Computed values

When the band of the Si-O stretch of OH bonded to Si (mixed with the motion of the slab's own bonds; the lower in wavenumber of 2 such; one mode per cell) at the reacting site before the step O-H* + O-Hf(C5H5)(NMe2)2* → (O)2Hf(C5H5)(NMe2)* + HNMe2 (earlier: HfCp(NMe2)3 binds at O-H and loses NMe2 as HNMe2) on amorphous SiO2 with 4.1 OH per nm² (1.5 nm² cell) is calculated with GGA-PBEsol (remark: not checked against measurements; one small patch, and a learned potential made the glass), the infrared intensity (per cell, field normal to the surface) is 1.6 km/mol.

When an isolated pair of neutral Be and Bi atoms (lowest electronic state found, positive if the Bi end is positive) is calculated with scalar-relativistic r²SCAN, the dipole moment (1 Å apart) is 0.71 D, the dipole moment (1.1 Å apart) is 0.71 D, the dipole moment (1.2 Å apart) is 0.46 D, the dipole moment (1.3 Å apart) is 0.02 D, the dipole moment (1.4 Å apart) is -0.52 D and the dipole moment (1.5 Å apart) is -0.90 D.